Simulation summary

## Zr3TiRh4 [P4/mmm]
DFT (r2SCAN) results
average QTAIM charge of Zr: 1.49 e
average QTAIM charge of Ti: 1.49 e
average QTAIM charge of Rh: -1.49 e

## Ca4Fe3CrO10 [P21/c]
r2SCAN+U results
n-type DOS effective mass: 8.9 m₀
NC (300 K): 6.7e+20 per cm³
CB1–CB2 separation within the CBM spin channel: 0.02 eV
hole eff. mass: 3.7 m₀
hole DOS effective mass: 3.8 m₀
valence-band effective DOS at 300 K: 1.9e+20 per cm³

## C12H15ClO3 [P21]
r2SCAN+rVV10 results
electric field gradient Vzz at Cl: 36.7 ×10²¹ V/m²
EFG asymmetry parameter η at the Cl site: 0.06
Cl NQCC (absolute value): 72.5 MHz
highest Cl NQR frequency: 36.3 MHz

## La3Ag8Al3 [C2/m]
DFT (r2SCAN) results
unscreened free-carrier plasma energy ħω_p: 3.29 eV
minimum unscreened plasma energy over polarizations: 2.63 eV
lowest plasmon energy: 10.85 eV
−Re(ε)/Im(ε) at a wavelength of 633 nm: 0.38
absorptance averaged over the solar spectrum in the opaque limit: 37 %
visible light transmittance of a 10 nm film: 29 %

## PbMoP2O8 [C2/c]
r2SCAN+U results
size of the spin moment per molybdenum atom with spin-orbit interaction included: 1.05 Bohr magnetons

## Ni8Al2P [Immm]
DFT (r2SCAN) results
σ_abs/V for a small spherical nanoparticle in water at λ = 400–700 nm: 21 μm²/μm³
σ_abs/V for a small spherical nanoparticle in water at λ = 700–1350 nm: 4.6 μm²/μm³

## Tl8HfMo6O24 [C2/m]
r2SCAN shifted to the HSE06 gap results
refractive index n for 589 nm light polarised at 45° to the c axis: 2.15
refractive index n along [010] at λ = 589 nm: 2.17
RI at 589 nm (vibration direction 26° from a): 2.18

## MnP4O11 [P21/c]
r2SCAN+U results
magnetic moment on the manganese atom: 4.28 Bohr magnetons